First-principles data

Within r2SCAN, palladium diffusion along the CSL heterointerface of Ir(111) and O-terminated low-quartz SiO2(0001) (13:4 lattice match, 13.9° rotation, strains of -0.4% and -0.4% in SiO2) (remark: this method missed its lab check; an idealized interface) is found to have a Pd_Ir–V_Ir pair migration barrier along [-101] of 3.22 eV, a Pd_Ir–V_Ir pair migration barrier along [1-21] of 3.22 eV, a migration energy of the Pd interstitial or interstitialcy along [-101] of 1.89 eV and a migration energy of the Pd interstitial or interstitialcy along [1-21] of 1.89 eV.